| formula | space group | case | theory | result |
|---|---|---|---|---|
| Rb3SbTe3 | R3m | on the lattice of Cs3SbTe3 | r²SCAN | lowest optical phonon at the zone centre (negative if imaginary) 37.26 cm⁻¹ |
| Hf2ZrNbN4 | Pmmm | - | MACE-MPA-0 (machine-learned potential) | lowest optical phonon at the zone centre (negative if imaginary) 23.88 cm⁻¹ |
| Ca2Rh3As | R-3m | -1% biaxial strain in the (0001) plane | PET-OMAD-S (machine-learned potential) | lowest optical phonon at the zone centre (negative if imaginary) 98.13 cm⁻¹ |
| V2Sn | I4/mmm | at 6 GPa | r²SCAN | lowest optical phonon at the zone centre (negative if imaginary) 195.4 cm⁻¹ |
| Hf3ZnAl2 | P4/mmm | - | GGA-PBEsol | lowest optical phonon at the zone centre (negative if imaginary) 74.49 cm⁻¹; resistivity from phonons at 300 K (in the basal plane) 23.51 μΩ cm; resistivity from phonons at 300 K (along c) 55.37 μΩ cm; electron-phonon coupling constant λ 0.589; electrons' mean free path at 300 K 3.887 nm |
| CuZnAs | P63mc | +1.6% biaxial strain in the (11-20) plane | GGA-PBEsol | lowest optical phonon at the zone centre (negative if imaginary) 30.86 cm⁻¹ |
| Ag2CuAl | Imm2 | - | PET-OMat-S (machine-learned potential) | lowest optical phonon at the zone centre (negative if imaginary) 29.65 cm⁻¹ |
| CdZnSeTe | P3m1 | - | GGA-PBEsol | lowest optical phonon at the zone centre (negative if imaginary) 21.95 cm⁻¹ |